| Compound | Space group | Case | Theory | Remark | Result |
|---|---|---|---|---|---|
| a-C:H (36 at.% H, C96H54) | - | reaction C-C + HBr → C-Br + H-C of one molecule with one C-C bond, at one 1.58 Å bond picked for a low transition state, with the attacked C bonded to 4 C, and the leaving C to 1 H and 2 C at angles of 110° and 125° to the bond, in the product | r2SCAN+rVV10 | the glass is a bond-switching model | C–C distance between the attacked center and the leaving atom 2.82 Å; C···Br separation of the attacked centre and the guest molecule's Br 2.16 Å; distance between the Br of the molecule and the transferred H 2.66 Å; leaving C–transferred H separation 1.08 Å |
| O interstitial in amorphous In-Ga-Zn-O (In:Ga:Zn = 1:1:2) | - | where the defect of charge 0 is a peroxide species, first O coordinated to Ga at 1.89 and 1.97 Å, second to Zn at 2.10 Å and In at 2.14 Å | HSE06 | a learned potential made the glass; not checked against measurements, and a related check on crystals missed; a single hole may be bound too weakly; one site in one model; includes a lasting rearrangement of the glass; a lower form of another sort isn't counted | effective U of the defect -1.01 eV |
| amorphous Ga-Zn mixed oxide with a molar Ga-to-Zn ratio of 2:1 | - | Ga atom (bonded to 4 O at 1.85 to 1.89 Å), non-defective cell, melt-quench realization 6 | r2SCAN with semicore states | such values missed their lab check; a learned potential made the glass | C_Q (e²qQ/h) of ⁷¹Ga 14.0 MHz |
| hafnium silicide (HfSi2) | Cmcm, No. 63 | free-standing (110) slab, 0.47 nm thick,, 8 atomic planes thick, silicon outermost on each side, initially 0.38 Å from the silicon plane beneath, conduction along [001] at 300 K | PBEsol + non-self-consistent spin-orbit coupling on rescaled r2SCAN geometries | not checked against measurements | width-normalized ballistic conductance at ΔEF = -0.2 eV 3.61 G₀/nm; width-normalized ballistic conductance at ΔEF = -0.1 eV 3.87 G₀/nm; width-normalized ballistic conductance at ΔEF = +0.1 eV 5.11 G₀/nm; width-normalized ballistic conductance at ΔEF = +0.2 eV 4.94 G₀/nm |
| an SnS-type monolayer of SiGeS2 (Si and S above, Ge and S below) | - | relaxed from a polar start | PBEsol | not checked against measurements; another form is lower than the polar one | lattice constant along the armchair direction 4.444 Å; lattice constant along the zigzag direction 3.441 Å; thickness from atomic positions (z_max − z_min) 2.50 Å; cation off-centering along the armchair direction 0.616 Å; change in electrostatic potential from the vacuum below to the vacuum above -0.635 V |
| amorphous Ga-Zn mixed oxide with a molar Ga-to-Zn ratio of 1:5 | - | Zn atom (neighbours O at 1.89 and 1.95 Å; nearest metal Zn at 2.65 Å; 2.07 Å from the defect) with the most spin in its sphere at an O vacancy holding one H (charge 0; as H on metal; the missing O was bonded to 4 Zn; nearest metals Zn at 1.9 Å, Zn at 2.0 Å, Zn at 2.1 Å, Zn at 2.4 Å and Zn at 3.6 Å) | r2SCAN | a learned potential made the glass; this form is never the stable one in HSE06 | l = 0 component of the spin population in the atom's PAW augmentation sphere 0.095 electrons; p spin population ρp inside the atom's PAW sphere 0.065 electrons; d-projected spin population within the atomic PAW sphere 0.008 electrons |
| hexagonal La2O3 | P-3m1, No. 164 | Ni_La, N↑ − N↓ equivalent to 5 μB at q = +2 and 4 μB at q = +1 | HISS | the same atoms are lower as another defect; the spin is unsure | ΔQ (+2/+1) 3.72 amu^½ Å; maximum atomic displacement between charge states +2 and +1 0.21 Å |
| Si2Cl6(ads) → SiCl2SiCl3(ads) + Cl(ads) on NiSi2(111) (Si termination, Si precoverage 15.6 nm⁻²) | - | 1.15 nm² surface supercell | rev-vdW-DF2 | - | dTS(Si-Cl), breaking bond 2.17 Å; TS imaginary mode frequency with a frozen slab (absolute value) 50 cm^-1; net charge on the adsorbate at the saddle point (Bader partitioning) -0.43 e; zero-point energy correction to the forward activation energy -0.03 eV |
| InP (110) surface, otherwise clean | - | reaction CH3* → CH2* + H* (decomposition of an adsorbed fragment; the group's H moves to a surface P atom that is three or more bonds from its site, and its C atom bonds to a surface In atom that is two bonds from its site) at two bonded surface atoms (In-CH3 and P-H), surface cell area 1.47 nm² | ωB97M-V//r2SCAN+rVV10 | r2SCAN+rVV10 missed its lab check on barriers | E_act 3.31 eV; barrier for the reverse reaction 1.19 eV |
| amorphous In-Ga oxide (In:Ga = 3:1) | - | Ga atom (neighbours O at 1.84, 1.87, 1.91, 2.01 and 2.10 Å; nearest metal In at 3.04 Å; 2.38 Å from the defect) at an O vacancy (charge +2; the missing O was bonded to 3 In and 1 Ga; nearest metals In at 2.1 Å, Ga at 2.4 Å, In at 2.5 Å, In at 2.7 Å and Ga at 3.3 Å) | LAK ΔSCF on r2SCAN geometries | not checked against measurements; a learned potential made the glass; without the cell's charged background, about 0.2 eV higher per unit of positive charge | Ga 2p binding energy relative to the average for gallium in the defect-free film 0.16 eV |
| wurtzite Al0.67Sc0.33N(0001) film sandwiched between Ti-terminated TiN(111) electrodes under short-circuit conditions | - | 8 cation planes thick, ordered alloy with zigzag chains of the rarer cation, rock-salt TiN strained to fit the film, abrupt single-domain model, with Nb in place of the metal of the electrode's first plane at its top interface, at the bottom electrode | PBEsol on r2SCAN+rVV10 geometries | the same calculation in r2SCAN+rVV10 missed its lab check; the electrode is strained by up to 5.6%; includes any change in the interface's bonding | ferroelectric modulation of the electron barrier height (polarisation away from minus towards the electrode) -0.96 eV |
| HI(ads) → H(ads) + I(ads) over Mo(110) at 3.6 nm⁻² PF3 precoverage | - | 1.12 nm² surface supercell | harmonic transition-state theory on rev-vdW-DF2 | this method missed its lab check on clean surfaces' barriers; any barrier to entering the layer is left out; the saddle is mainly another motion than the bond's breaking | log10 of the reactive sticking coefficient at 300 °C, neglecting site blocking by the layer 0.0 |
| rs-ZnO with 4.17 cation% Li and 4.17 cation% Sc | - | zero pressure, one Zn44Li2Sc2O48 SQS | LDA | not checked against measurements | a-axis lattice constant 4.216 Å |
| interstitial O near the interface of amorphous HfO2 on monolayer WS2 | - | 0.3 Å into the monolayer WS2 from interface 1, bonded to 3 Hf at charge +1, bonded to 3 Hf at charge -2 | r2SCAN+rVV10 | one site in one model; shallow levels aren't counted; includes a wider rearrangement of the stack; the defect moves or rebonds away from this site; its depth differs with its charge | energetically favored charge state with EF at the top of the valence band of monolayer WS2 0.00 e; stable charge state with the Fermi level at the conduction band minimum of monolayer WS2 -2 e |
| gaseous W(C2H4)(CO)4 | - | name: tetracarbonyl(ethylene)tungsten | G0W0@ωB97X-D3(BJ)//ωB97X-D3(BJ) | not checked against measurements | binding energy of occupied level 1 counted down from the HOMO, degenerate levels counted once 7.7 eV; binding energy of occupied level 2 counted down from the HOMO, degenerate levels counted once 8.0 eV; binding energy of occupied level 3 counted down from the HOMO, degenerate levels counted once 8.7 eV; binding energy of occupied level 4 counted down from the HOMO, degenerate levels counted once 11.4 eV; binding energy of occupied level 5 counted down from the HOMO, degenerate levels counted once 13.6 eV; binding energy of occupied level 6 counted down from the HOMO, degenerate levels counted once 13.9 eV |
| aminated monoclinic HfO2(001) with 3.8 × 10¹⁴ cm⁻² bridging NH2 and 3.8 × 10¹⁴ cm⁻² bridging OH | - | surface N atom (bonded to H and 2 Hf, and to Cl of the adsorbate; level with the adsorbate-free surface's top heavy atom) beside reacted Cl2 (split into Cl (on Hf) and Cl (on N)), 0.95 nm⁻² coverage | HSE06 ΔSCF on r2SCAN+rVV10 geometries | its lab check passed, but had no case like this; the surface is metastable, as it has a lower form; other products may be lower | N 1s BE (vs. E_vac of the adsorbate-free surface, one-point calibration to experiment) 403.23 eV |
| MoO2Cl2(ads) → MoO2Cl(ads) + Cl(ads) on MoSi2(112) (tetragonal, Si termination, H precoverage 7.3 nm⁻²) | - | 1.24 nm² surface supercell | harmonic transition-state theory on r2SCAN+rVV10//rev-vdW-DF2 | the same calculation in rev-vdW-DF2 missed its lab check on clean surfaces' barriers; the surface itself rearranges; the layer rearranges into a higher form than its reference, and a lower one may exist; may be too fast, as any rise to the separated fragments isn't counted | log10 of the reactive sticking coefficient at 300 °C, neglecting site blocking by the layer 0.0 |
| rhombohedral perovskite AlLaO3 | - | N_O-Si_Al pair, charge +4, C1 symmetry, local vibrational mode: the highest of 5 found about its light atoms | RPBE at r2SCAN's lattice | its lab check passed, but had no case like this | wave number within the harmonic approximation 1018 cm^-1 |
| clean m-ZrO2(-111) | - | Si atom (in SiH3; bonded to 3 H, and to O of the surface) of reacted SiH3Cl (split into SiH3 (on O) and Cl (on Zr)), 0.75 nm⁻² coverage | r2SCAN+rVV10 | other products may be lower | minimum Si–H bond length 1.48 Å; maximum Si–H bond length 1.50 Å; r(Si_ads–O_surf) 1.65 Å; vertical offset Δz from the highest non-H atom of the pre-adsorption surface 1.4 Å |
| layered hexagonal (held flat) GaN with In on 8.33% of the cation sites | - | clamped to the wurtzite phase's (0001) plane at +3% biaxial strain, one quasi-random Ga44In4N48 cell | r2SCAN+rVV10 | - | V per cation 22.75 Å³; c/a axial ratio 1.458; average in-plane stress (positive = tensile, negative = compressive) -4.0 GPa |
| dimerized Si(100) slab (2×1 reconstruction, one terminal H per dimer atom) | - | band of the Si-B stretch of BH bonded to B and Si (mixed with the motion of the slab's own bonds; one mode per cell) at the reacting site after the step Si-H* + B2H6 → Si-B2H5* + H2, 1.2 nm² supercell | rev-vdW-DF2 | the product may have lower forms | average length of the bonds undergoing the stretching vibration 2.021 Å |
| substitutional N on the O site in amorphous In-Ga-O (In:Ga = 1:5) | - | - | HISS | a learned potential made the glass; not checked against measurements, and a related check on crystals missed | standard deviation of the (+1/-1) charge transition level over sites 0.37 eV; standard deviation of ε(+1/-1) − E_VBM across sites 0.32 eV |
| one Ca atom on defect-free freestanding single-layer GaS | - | as adsorbed, periodic sheet model with 64 atoms | r2SCAN+rVV10 | - | E_HOMO − E_vac (atom side) -4.13 eV; LUMO level, with the atom-side vacuum level as zero -2.50 eV |
| SiH2Cl2* → SiH2Cl* + Cl* on Ni/Si-terminated NiSi(111) with 0.6 iPr-dad per nm² | - | 1.54 nm² cell, iPr-dad: 1,4-diisopropyl-1,4-diazabutadiene | harmonic transition-state theory on rev-vdW-DF2 | this method missed its lab check on clean surfaces' barriers; the path may rise further; only an estimate, as no saddle converged | log10(k1/s⁻¹), forward step, T = 200 °C 10.4; log10(k1/s⁻¹), forward step, T = 300 °C 10.6; log10(k1/s⁻¹), forward step, T = 400 °C 10.8; log10(k_rev/s⁻¹) at 300 °C, per site at unit coverages -1.3; log10 of the reactive sticking coefficient at 300 °C, neglecting site blocking by the layer -1.2 |